PBE+D3(BJ)+SOC run on S (space group P3121) finished: lowest zone-centre optic mode frequency (negative when imaginary) = 157.6 cm⁻¹